Calculated properties

Calculations on the formation of neutral [Ir(OH)3(H2O)3] and H⁺ from the [Ir(OH)2(H2O)4]⁺ cation in water with ωB97M-V/SMD//B3LYP-D4 with no outer waters and a literature proton hydration energy (remark: this method missed its lab check; the method's mean absolute error on like measurements is 4.1 log units) yield a pKa at 25 °C of 4.5 and a standard Gibbs energy of reaction at 25 °C of 25.5 kJ/mol.
Calculations on H⁺ release by C6H16NO3⁺ in water to form its conjugate base C6H15NO3 (ligand, in any protonation state: triethanolamine) with PBE0-D3(BJ)/SMD//B3LYP-D4 with no outer waters and a literature proton hydration energy (remark: the same calculation in ωB97M-V/SMD missed its lab check; the method's mean absolute error on like measurements is 3.8 log units) yield a pKa at 25 °C of 11.0.
With r²SCAN-D4/SMD//B3LYP-D4 with 12 explicit outer waters, we obtain for the aqueous-phase deprotonation step [VO(O2)(OH)(H2O)2] → [VO(O2)(OH)2]⁻ + H2O + H⁺ (ligand, in any protonation state: peroxide) (remark: the same calculation in ωB97M-V/SMD missed its lab check; the method's mean absolute error on like measurements is 2.6 log units) a pKa at 25 °C of 1.4.
Calculations on the aqueous equilibrium [WO(C4H4O6)(OH)2(H2O)] ⇌ [WO2(C4H4O6)(OH)]⁻ + H2O + H⁺ (ligand, in any protonation state: L-tartrate) with ωB97M-V/C-PCM//B3LYP-D4 with no outer waters and a literature proton hydration energy (remark: the same calculation in ωB97M-V/SMD missed its lab check) yield a pKa at 25 °C of -3.7.
With ωB97M-V/C-PCM//B3LYP-D4 with no outer waters and a literature proton hydration energy, we obtain for H2O uptake by the [MoOF(OH)3]⁻ anion in aqueous solution yielding the [MoOF(OH)4]²⁻ dianion and H⁺ (remark: the same calculation in ωB97M-V/SMD missed its lab check) a pKa at 25 °C of 20.3.
With r²SCAN-D4/SMD//B3LYP-D4 with 12 explicit outer waters, we obtain for the dissociation of [CaF(H2O)7]⁺ into [CaF(OH)(H2O)5], H2O and H⁺ in water (remark: the same calculation in ωB97M-V/SMD missed its lab check; the method's mean absolute error on like measurements is 2.6 log units) a pKa at 25 °C of 9.3.
With PBE0-D3(BJ)/SMD//B3LYP-D4 with 12 explicit outer waters, we obtain for the ionization of [Au(OH)(H2O)] in water to its conjugate base [Au(OH)2]⁻ and H⁺ (remark: the same calculation in ωB97M-V/SMD missed its lab check; the method's mean absolute error on like measurements is 2.2 log units) a pKa at 25 °C of 7.0.
With ωB97M-V/SMD//B3LYP-D4 with no outer waters and a literature proton hydration energy, we obtain for the dissociation of aqueous [Cd(C2H3N3)(H2O)5]²⁺ into [Cd(C2H2N3)(H2O)5]⁺ and H⁺ (ligand, in any protonation state: 1,2,4-triazole) (remark: this method missed its lab check; the method's mean absolute error on like measurements is 4.1 log units) a pKa at 25 °C of 5.7 and a standard Gibbs energy of reaction at 25 °C of 32.5 kJ/mol.